Calculated properties

| Formula | Symmetry | System | Theory | Remark | Electron capture barrier Eb (classical, CCD, initial charge state q = 0) [eV] |
|---|---|---|---|---|---|
| monoclinic HfO2 | P21/c | In on Hf's site, net spin 1 μB at charge 0 and 0 μB at charge -1 | HSE06 hybrid DFT | the same atoms are lower as another defect; such barriers missed their lab check, and real ones can be far lower | 1.58 |